Calculated properties

* amorphous InGaZnO4 with a low mass density of 4.75 g cm⁻³, O atom (bonded to 3 In; 3.19 Å from the defect) at interstitial H (charge -1; as H on metal; nearest metals Zn at 1.7 Å, In at 2.2 Å, In at 2.2 Å, Ga at 2.9 Å and In at 3.3 Å): DFT (r2SCAN) (remark: not checked against measurements; a learned potential made the glass; usually not the lowest form at this charge; includes a lasting rearrangement of the glass; without the cell's charged background, about 0.2 eV higher per unit of positive charge; with the core hole its sign may differ) initial-state O 1s binding-energy shift (relative to its element's mean in the defect-free film) -0.84 eV, initial-state O 1s binding-energy shift (relative to the same atom without the defect) -0.23 eV